formula, space group, case, theory, remark, result
In₆GaP₅As₂, Cm, "neutral gallium-on-arsenic antisite defect (Ga_As) (site 2 of 2), 42-atom simulation cell, with respect to the elemental phases", PET-OMAD-S+D3(BJ) (machine-learned potential), -, formation energy E_f 1.72 eV
TiRuO₃, P2₁/m, -, SOGGA, doubtful, hole effective mass (harmonic mean over directions) 6.300 m_0
Sc₂GeTe₄, P1̄, "(001) surface, 19.2 Å slab", GGA-PBEsol, -, ionisation energy 4.77 eV
W2Mo2Ni, P1, -, EAM (force field), -, volume per atom 15.2 Å3/atom
FePd₂Ni₅, I4/mmm, "(100) surface, 9.1 Å slab", HSE, -, density of electronic states g(E) within roughly 0.2 eV on either side of the Fermi level 0.222 states/eV per atom; near-EF spin polarization -33.94 %; largest atomic spin magnetic moment 3.504 Bohr magnetons
CuWO4, P21/c, "(001) surface, 10.5 Å film", N12, not the ground state; doubtful: it includes the strain energy of another functional's geometry, surface formation energy 0.39 J/m2
CrPt₆Au, P4/mmm, "neutral vacant chromium site (Va_Cr), 32-atom supercell", PBEsol+DMFT, -, largest persistent d-electron local moment in the paramagnet 3.474 Bohr magnetons; maximum short-time (τ = 0) d-shell moment 3.720 Bohr magnetons
Mg₄HfSnO₈, F4̄3m, -, r²SCAN, -, lattice parameter a 8.588 Å
ScTi₂Al₄, I4/mmm, "substitutional zirconium on the titanium site (Zr_Ti), 1 of 8 replaced", HSE, -, substitutional energy 0.19 eV
Ru6Al4SiGe, C2/m, -, HSE, doubtful: it includes the strain energy of another functional's geometry, formation energy per atom -0.84 eV atom⁻¹
Zr2CuAl5, Pbam, "Ta substituting for Zr, 1 in 8", HSE, -, substitutional energy 1.08 eV
ScTlGeBr₆, P312, "(112̄0) surface, 3.5 Å slab", HSE, -, calculated Eg^dir 3.629 eV
FeCoPtNi, R3m, "(112̄0) surface, 5.2 Å slab", GGA-PBEsol, -, vacuum work function 4.71 eV
Pd₅AgP, P4/mmm, "substitutional cadmium on the silver site (Cd_Ag), 1 of 4 replaced", GGA-PBEsol, -, substitutional energy -1.11 eV
Ti₄AgC₃, P6₃/mmc, "substitutional boron on the carbon site (B_C) (site 2 of 2), B doping level: 16.7%", AM05, -, density of electronic states g(E) within roughly 0.4 eV on either side of the Fermi level 0.531 states/eV per atom
Ga₃Al₃PAs₅, Pmm2, "neutral gallium-on-arsenic antisite defect (Ga_As) (next to 4 Al), 24-atom supercell", DD-RSH-CAM, "doubtful: the moment doesn't fit the electron count, so bands are partly filled on this k-mesh", calculated largest eigenvalue gap in the neighborhood of the Fermi level 0.311 eV; calculated energy gap between occupied and unoccupied states 0.000 eV; total spin moment ms of the cell 1.5 Bohr magnetons; largest atomic spin magnetic moment 0.273 Bohr magnetons
CoCu₂Al, -, "(112̄0) slab, thickness ≈ 8 Å", HSE, -, density of electronic states g(E) within roughly 0.2 eV on either side of the Fermi level 0.224 states/eV per atom; near-EF spin polarization 2.33 %; largest atomic spin magnetic moment 1.985 Bohr magnetons
ZrRuAl, Cmcm, -, optB88-vdW, doubtful: it includes the strain energy of another functional's geometry, formation energy per atom -0.64 eV atom⁻¹
CuAl₂O₄ (copper aluminate), I4₁/amd, -, PBEsol+SOC, -, density of electronic states g(E) within roughly 0.4 eV on either side of the Fermi level 0.490 states/eV per atom; largest atomic spin magnetic moment 0.630 Bohr magnetons; maximum on-site orbital magnetic moment (absolute value) 0.137 Bohr magnetons
Ba₂Cu₂BiS₅, C2/m, -, EV93, -, density of electronic states g(E) within roughly 0.2 eV on either side of the Fermi level 0.543 states/eV per atom
GaAlSe3, -, sheet, GGA-PBEsol, -, calculated largest eigenvalue gap in the neighborhood of the Fermi level 1.974 eV; calculated energy gap between occupied and unoccupied states 1.974 eV
Nb₂Mo₃S₇Se₃, -, "neutral niobium-on-selenium antisite defect (Nb_Se) (site 2 of 3) in a sheet, 30-atom supercell", DFT-LDA, doubtful, vacuum work function 5.91 eV
IrCo₂Ni, I4̄m2, "neutral vacant cobalt site (Va_Co) (site 1 of 2), 32-atom simulation cell, with respect to the elemental phases", r2SCAN+rVV10, doubtful: it includes the strain energy of another functional's geometry, formation energy E_f 2.04 eV
Ca₂Bi₃, C2/m, "(100) surface, 12.0 Å slab", DFT-LDA, doubtful: it includes the strain energy of another functional's geometry, surface formation energy 0.60 J/m2
Hf₃CoGe₂, Pnma, "(100) surface, 5.3 Å slab", optB88-vdW, -, density of electronic states g(E) within roughly 0.2 eV on either side of the Fermi level 1.010 states/eV per atom
Y2Ir4Ge3Si, P-4m2, "neutral Si vacancy, 40-atom cell, from the pure elements", r²SCAN, -, formation energy E_f 2.19 eV
Ca₃IrAl₃Si₂, -, "(101̄0) slab, thickness t ≈ 12 Å (ordered-cell indices), Ba substitution at the outermost Ca sites", HSE, -, density of electronic states g(E) within roughly 0.2 eV on either side of the Fermi level 0.432 states/eV per atom
FePO₄ (iron phosphate), P1̄, "neutral vacant iron site (Va_Fe), 36-atom supercell", r2SCAN+rVV10, "doubtful: the run may have ended in a false, metastable or unconverged electronic or spin state", total spin moment ms of the cell 4 Bohr magnetons
Ir2CoZn, R3m, "(11-20) surface, 6.7 Å film", r²SCAN, doubtful, vacuum work function 4.44 eV
CaZrV₂O₈, I4̄m2, "(100) surface, 10.5 Å slab", GGA-PBEsol, -, conduction band minimum below the vacuum level 4.92 eV
CaCo₂P₂, P3₂21, -, HSE, -, lattice parameter a 6.282 Å; cell length c 6.518 Å
Zr₂Ir₂CoNiAl₂, P4̄m2, "neutral vacant zirconium site (Va_Zr), 32-atom supercell", GGA-PBEsol, doubtful, total spin moment ms of the cell 2.703 Bohr magnetons